Computed values

Task: estimate the DFT (PBE) result for Al₄La₃O₁₂Y (Im3̄m) (remark: doubtful: the cell and its end members may not have kept one structure).
Answer: enthalpy of mixing ΔH_mix from the Pm3̄m end members LaAlO₃ and YAlO₃ 3.341 meV/atom

Q: What does DFT (PBE) give for LaY3Al4O12 (Im-3m) (remark: doubtful: the cell and its end members may not have kept one structure)?
A: The enthalpy of mixing ΔH_mix from the Pm3̄m end members LaAlO₃ and YAlO₃ is 3.128 meV/atom.

Task: estimate the DFT (PBEsol) result for Al₂LaO₆Y (P4/mmm) (remark: doubtful: it includes the strain energy of another functional's geometry).
Answer: enthalpy of mixing ΔH_mix from the Pm3̄m end members LaAlO₃ and YAlO₃ 4.259 meV/atom